| Crystal | Symmetry | Case | Method | Result |
|---|---|---|---|---|
| intermetallic PtAg₅ | P4/mmm | (110) surface, 8.0 Å thin film | HSE | density of electronic states g(E) within roughly 0.2 eV on either side of the Fermi level 0.279 states/eV per atom |
| CaMnAsH | P4/nmm | (100) surface, 3.8 Å thin film | HSE | density of electronic states g(E) within roughly 0.2 eV on either side of the Fermi level 0.182 states/eV per atom; degree of spin polarisation around EF 40.44 %; largest atomic spin magnetic moment 3.660 μ_B |
| rhodium palladium arsenide RhPdAs | P6̄2m | (101̄0) surface, 22.3 Å thin film | HSE | density of electronic states g(E) within roughly 0.2 eV on either side of the Fermi level 0.201 states/eV per atom |
| VHfNbC3 | P3m1 | (11-20) surface, 6.2 Å film | r²SCAN+rVV10+SOC | density of electronic states g(E) within roughly 0.2 eV on either side of the Fermi level 0.386 states/eV per atom |